First-principles data

Al2H6B3C3P5O20 (P21) was studied in r²SCAN, where its depth of the in-gap state of the self-trapped hole equals 1.70 eV and its hole self-trapping energy equals 0.32 eV. Within r²SCAN+rVV10, NbOBr3 (niobium oxytribromide) (P-42_1m, #113) is found to have a computed Eg^dir of 2.23 eV. Within r²SCAN+rVV10, the (010) surface of CsCd2F5·2H2O (Immm) is found to have an ionization potential of 6.90 eV. Within r²SCAN+rVV10, KNaHfGeO5 (P2_1, #4) is found to have a volume per atom of 13.9 Å^3/atom. NaLi5Ga7AlSb2Te12 (P1, #1) was studied in HSE06, where its computed band gap including spin-orbit coupling equals 1.66 eV. Mg10Zn11Al2Si21P44 (C2, #5) was studied in LAK, where its formation energy from the elements equals -0.48 eV atom⁻¹. Ac2Te3O12 (P2_1/c, #14) was studied in HSE06, where its computed Eg^dir equals 3.57 eV and its density equals 6.77 g cm⁻³. CuMoO4 (copper molybdate) (Cmcm, #63) was studied in r²SCAN, where its density equals 4.85 g cm⁻³, its energy relative to competing phases equals 44 meV/atom and its atomisation energy per atom equals 5.09 eV atom⁻¹. Ba3(PO4)2 (barium phosphate) (R-3m, #166) was studied in DD-r²SCANH with spin-orbit coupling, where its difference between the lowest direct and fundamental band gaps (E_dir − Eg) in DD-r2SCANH equals 0.04 eV. Sr2Si5N8 (Pmn2_1, #31) was studied in r²SCAN, where its formation energy from the elements equals -1.39 eV atom⁻¹. Within r²SCAN, Li4TaN3 (Ibca) is found to have a computed Eg^dir of 3.29 eV. Within r²SCAN, Ti3GaO (Cmcm, #63) is found to have a density of 5.67 g cm⁻³, an energy relative to competing phases of -21 meV/atom, an atomisation energy per atom of 5.40 eV atom⁻¹ and a density of states at the Fermi level of 0.65 per eV per atom. Within r²SCANh, Mg2RuCl6 (C2/m, #12) is found to have a computed Eg^dir of 3.27 eV, a computed band gap including spin-orbit coupling of 3.22 eV, a density of 2.99 g cm⁻³ and an energy relative to competing phases of 15 meV/atom. Fe3Sb (P63/mmc) was studied in r²SCAN, where its maximum atomic magnetic moment μ_max equals 2.78 μ_B, its magnetization equals 1.65 T, its absolute DOS spin polarization at EF equals 34 % and its energy advantage of parallel spin alignment over the best alternative arrangement equals 45 meV per magnetic atom. PbMg3Zn20O24 (R3, #146) was studied in HSE06, where its formation energy from the elements equals -1.64 eV atom⁻¹. Within r²SCAN, SrInGe4N7 (P6_3mc, #186) is found to have a formation energy from the elements of -0.35 eV atom⁻¹. Within r²SCAN, GdHf16V(CN2)9N18 (Cm, #8) is found to have a density of 7.84 g cm⁻³, an energy relative to competing phases of 14 meV/atom and an atomisation energy per atom of 6.83 eV atom⁻¹. Within HSE06, CaMg2AsP (P2/c, #13) (carriers: holes) is found to have a hole mass mh along the lowest-mass direction with the HSE06 hybrid functional of 0.23 m_0, a largest principal hole effective mass (HSE06) of 1.05 m_0, an assured HSE06 hole DOS effective mass of 0.52 m_0, a Nv*K* for holes (HSE06) of 1.2, an assured Nv*K* for holes (HSE06) of 1.2 and a smallest HSE06-calculated vertical energy distance from the hole band to the next band near the VB edge of 0.07 eV. Within the study of adsorption in BEEF-vdW (on RPBE's structures), the (001) surface plane of Hf2S3 (Fddd, #70) (slab: large) is found to have a BEEF-vdW ensemble uncertainty in the H adsorption energy of 0.18 eV. Pd2Nb5Mo2N6 (P3m1) was studied in r²SCAN+rVV10, where its formation energy from the elements equals -1.00 eV atom⁻¹. Within r²SCAN, the (101) surface plane of V2P (divanadium phosphide) (Pnma, #62) is found to have a vacuum work function of 4.25 eV. Within HSE06, TiSn2O6 (Cmm2, #35) is found to have a computed energy gap of 3.71 eV. Within r²SCAN, Ga2HfSe2S2 (R3m) is found to have a formation energy from the elements of -1.16 eV atom⁻¹. Hf3Te2 (I4/mmm, #139) was studied in r²SCAN+rVV10, where its formation energy from the elements equals -0.71 eV atom⁻¹.